Computed values

* Na4WO5 (space group C2/c), ion: Na, by: vacancy, directions: 1: r2SCAN (on a learned potential's structures, which DFT didn't relax again where its forces were small, with any size correction from that potential's own relaxations) E_m(V_Na) 0.63 eV
* antifluorite Na2S (space group Fm-3m), ion: Na, by: vacancy, directions: 1: r2SCAN (on a learned potential's structures, which DFT didn't relax again where its forces were small, with any size correction from that potential's own relaxations) E_m(V_Na) 0.32 eV